First-principles data

r²SCAN run on CaFeRhC2 (I-4m2) finished: interband ε2 at 3 eV = 8.9, interband ε2 at 5 eV = 8.5